Calculated properties

Mg5ZnO6 [P-6m2, No. 187] by PBE0-1/3 -> 589 nm reflectivity 5.359 %, 589 nm refractive index 1.603, k (589 nm) 0.000, 193 nm refractive index 1.833, k (193 nm) 0.166
CdBiO2I [I4mm, No. 107] by hybrid DFT (HSE06) -> 589 nm reflectivity 17.50 %, 589 nm refractive index 2.439, k (589 nm) 0.000, 193 nm refractive index 2.328, k (193 nm) 1.266